Calculated properties

| compound | symmetry | case | functional | remark | energy of substitution [eV] |
|---|---|---|---|---|---|
| La2BiO2 | I4/mmm | Nb substituting for Bi, 1 in 5 | PET-MAD-S 1.6 (machine-learned potential) | - | 4.62 |
| cubic IrSn2 | Fm-3m | substitutional Pd on the Sn site (PdSn), substituted fraction x = 1/16 | DFT (LDA) | doubtful: it includes the strain energy of another functional's geometry | 0.73 |